First-principles data

When trigonal Ga4P3N (P3m1) is calculated with PET-OMAD-S (machine-learned potential) (remark: doubtful: the cell and its end members may not have kept one structure), the mixing enthalpy with respect to P63mc GaN and P63mc GaP is 172.6 meV atom⁻¹.